1. Hf3CN2 [P4/mmm, #123], neutral N-site vacancy (V(N)) (site 3 of 3), 48-atom simulation cell, with respect to the elemental phases: SG4 (remark: doubtful: it includes the strain energy of another functional's geometry) formation enthalpy 3.69 eV
2. AuCu7Sn8 [P-3m1], neutral Sn vacancy (site 3 of 4), 48-atom cell, from the pure elements: HSE06 (remark: doubtful: it includes the strain energy of another functional's geometry) formation enthalpy 1.41 eV
3. Mg3Pt2PdGa3 [P31m, #157], neutral Ga-site vacancy (V(Ga)), 27-atom simulation cell, with respect to the elemental phases: rVV10 (remark: doubtful: it includes the strain energy of another functional's geometry) formation enthalpy 1.03 eV
4. In8N7As [Pm], neutral N vacancy (site 2 of 7), 32-atom cell, from the pure elements: MACE-MPA-0 (machine-learned potential) formation enthalpy 1.22 eV
5. InAlSb2 [Pm, #6], neutral Al interstitial (Al(i)), 48-atom simulation cell, with respect to the elemental phases: r2SCAN+SOC (remark: doubtful: it includes the strain energy of another functional's geometry) formation enthalpy 2.42 eV
6. InGaAl2S6 [C2/c, #15], neutral In-site vacancy (V(In)), 40-atom simulation cell, with respect to the elemental phases: LDA (remark: doubtful: it includes the strain energy of another functional's geometry) formation enthalpy 4.20 eV
7. SrLaGa2 [P-1, #2], neutral Sr interstitial (Sr(i)), 32-atom simulation cell, with respect to the elemental phases: HSE06 (remark: doubtful: it includes the strain energy of another functional's geometry) formation enthalpy 2.17 eV
8. V2WSi6 [C222, #21], neutral W-site vacancy (v(W)), 36-atom simulation cell, with respect to the elemental phases: vdW-DF2 (remark: doubtful: it includes the strain energy of another functional's geometry) formation enthalpy 1.49 eV
9. Zn8SSe7 [P3m1, #156], neutral Zn-site vacancy (V(Zn)) (site 3 of 8), 48-atom simulation cell, with respect to the elemental phases: PET-OMat-S (machine-learned potential) formation enthalpy 2.88 eV
10. Rh2Au3Zn4 [P-3m1, #164], neutral Au-site vacancy (V(Au)) (next to 3 Au, 4 Rh and 7 Zn), 36-atom simulation cell, with respect to the elemental phases: PET-MAD-S 1.6 (machine-learned potential) formation enthalpy 0.68 eV
11. SrMg2In9 [P4/mmm, #123], neutral C interstitial (C(i)), 24-atom simulation cell, with respect to the elemental phases: PBEsol formation enthalpy 2.38 eV
12. WMoRu5Co [Amm2, #38], neutral W-on-Co antisite (W(Co)), 32-atom simulation cell, with respect to the elemental phases: PET-OMat-S (machine-learned potential) formation enthalpy 0.74 eV
13. Y3PdIn5 [P31m], neutral Y vacancy, 27-atom cell, from the pure elements: PET-OMAD-S (machine-learned potential) formation enthalpy 2.84 eV
14. RbNa4I5 [C2/m, #12], neutral I-site vacancy (V(I)) (next to 4 Na and 2 Rb), 30-atom simulation cell, with respect to the elemental phases: HSE06 (remark: doubtful: it includes the strain energy of another functional's geometry) formation enthalpy 3.71 eV
15. ZrSnS2Te2 [P-3m1], neutral Te-on-Sn antisite, 24-atom cell, from the pure elements: rev-vdW-DF2 formation enthalpy 0.45 eV
16. Hf3Ti2W3C4 [P3m1], neutral W vacancy (site 3 of 3), 48-atom cell, from the pure elements: r2SCAN formation enthalpy 1.66 eV
17. Ge (germanium) [P42/mnm, #136], neutral single vacancy (V(Ge)) (site 2 of 2), 48-atom simulation cell, with respect to the elemental phases: Tersoff (force field) formation enthalpy 2.92 eV
18. MgCd3SeTe3 [P3m1, #156], neutral Cd-site vacancy (V(Cd)) (next to 1 Se and 3 Te), 32-atom simulation cell, with respect to the elemental phases: r2SCAN (remark: doubtful) formation enthalpy 3.03 eV
19. GaAl3P2As2 [R3m, #160], neutral Cu interstitial (Cu(i)), 32-atom simulation cell, with respect to the elemental phases: PBEsol formation enthalpy 1.73 eV
20. Ti6PtNiSi8 [Pm, #6], neutral Pt-on-Si antisite (Pt(Si)) (site 4 of 8), 32-atom simulation cell, with respect to the elemental phases: HSE06 (remark: doubtful: it includes the strain energy of another functional's geometry) formation enthalpy -0.82 eV
21. Mg2LaNi9 [R-3m, #166], neutral Ni-site vacancy (V(Ni)) (site 2 of 3), 36-atom simulation cell, with respect to the elemental phases: LDA (remark: doubtful: it includes the strain energy of another functional's geometry) formation enthalpy 0.77 eV
22. Ba3InSe4Cl [I4/mcm], neutral In interstitial, 36-atom cell, from the pure elements: PET-OMat-S+D3(BJ) (machine-learned potential) (remark: doubtful) formation enthalpy 1.98 eV
23. TiMnTe4 [P-3m1], neutral Mn vacancy, 24-atom cell, from the pure elements: HSE06 (remark: doubtful: it includes the strain energy of another functional's geometry) formation enthalpy 2.80 eV
24. Y4AsPSe2 [P2/m, #10], neutral Se-on-As antisite (Se(As)), 32-atom simulation cell, with respect to the elemental phases: rev-vdW-DF2 (remark: doubtful: it includes the strain energy of another functional's geometry) formation enthalpy -0.40 eV